Simulation summary

compound	system	theory	remark	result
GaN(0001), with OH on three in four of the top Ga atoms and H2O on the rest	etch step *Ga + *OH + HCl(g) → *Ga-Cl + H2O(g) (HCl turning OH into H2O), 1.05 nm² cell	HSE06-D3(BJ)//r²SCAN+rVV10	not checked against measurements; a higher saddle may lie on the way; other bonds change too; the polar slab has an unscreened field; the saddle covers only a later part of the step; the saddle covers only part of the step; the saddle may be that of another motion; the surface is metastable, as it has a lower form	reverse barrier (from the adsorbed products) 0.17 eV
gaseous Ru(NH2)⁻	triplet, anion of: amidoruthenium	PBE0-D3(BJ)//ωB97X-D3(BJ)	a ground state's spin is unsure	electronic energy of the quintet relative to the triplet 0.08 eV
gaseous ZrF3(NH2)	name: amidotrifluorozirconium	binary-encounter-Bethe (BEB) theory on Hartree-Fock orbitals with an ωB97M-V threshold	not checked against measurements; Hartree-Fock's electronic state may differ from DFT's	total electron-impact ionization cross section at 100 eV 8.48 Å²; total electron-impact ionization cross section at 200 eV 7.64 Å²; total electron-impact ionization cross section at 500 eV 4.97 Å²; total electron-impact ionization cross section at 1000 eV 3.14 Å²
reaction Ru(tmm)* + O* → Ru(CH2C(CH)CH2)* + OH* on Ru(10-15)	tmm: trimethylenemethane	optB88-vdW//rev-vdW-DF2	the same calculation in rev-vdW-DF2 missed its lab check	activation barrier from the separately adsorbed reactants 1.92 eV